First-principles data

* RbBa2Nb3O10 (#1): DFT-r2SCAN net moment 0.0 μB per atom